DFT results

an optimally tuned hybrid (PBE-based, with a spin-orbit correction) predicts that LiBiO$_{2}$ (lithium bismuth oxide) in Ibam, no. 72 has an offset of the lowest direct gap above the band gap, calculated with the optimally tuned hybrid of 0.00 eV.